DFT (PBEsol) predicts that K replacing La (K_La) in orthorhombic lanthanum copper oxide (1 in 8) has a ΔE_sub of 5.23 eV. r2SCAN+rVV10 gives Zn substituting for Pt (next to 4 Pt and 8 Ti) in Ti5Pt3 (Cmmm) (1 in 12) a ΔE_sub of 1.31 eV. r2SCAN meta-GGA predicts that Si replacing Sb (Si_Sb) (site 3 of 4) in Al2In5Sb7 (No. 44) (1 in 14) has a ΔE_sub of 1.23 eV. vdW-DF2 gives As replacing S (As_S) (site 8 of 8) in Hf2S8TiZr (No. 1) (1 in 16) (remark: doubtful: it includes the strain energy of another functional's geometry) a ΔE_sub of 3.00 eV. r2SCAN+SOC predicts that Sb replacing Si (Sb_Si) in Ag2AuSe4Si (No. 121) (1 in 4) (remark: doubtful: it includes the strain energy of another functional's geometry) has a ΔE_sub of 1.01 eV. optB88-vdW predicts that Sn replacing Ge (Sn_Ge) in GeNaO5Sb (No. 15) (1 in 6) (remark: doubtful: it includes the strain energy of another functional's geometry) has a ΔE_sub of 0.96 eV. rVV10 predicts that Si replacing Sn (Si_Sn) (site 2 of 4) in GeS4Se6Sn4 (No. 156) (1 in 12) has a ΔE_sub of 0.21 eV. HSE06 hybrid DFT gives Cd substituting for Mg (3-fold site) in Ca3Mg7Zn4 (C2/m) (1 in 21) a ΔE_sub of -0.27 eV. DFT-LDA predicts that La replacing Ba (La_Ba) in BaCrS2 (No. 129) (1 in 8) (remark: doubtful: it includes the strain energy of another functional's geometry) has a ΔE_sub of 0.37 eV. optB88-vdW gives Ag replacing Au (Ag_Au) in AuCa4Ga3 (No. 25) (1 in 4) (remark: doubtful: it includes the strain energy of another functional's geometry) a ΔE_sub of 1.06 eV. DFT (PBEsol) predicts that Ir substituting for W in D019 WCo3 (P63/mmc) (1 in 6) has a ΔE_sub of 1.06 eV. DFT (PBEsol) gives Se replacing As (Se_As) in AsGa3PSb (No. 115) (1 in 4) (remark: doubtful) a ΔE_sub of 0.25 eV.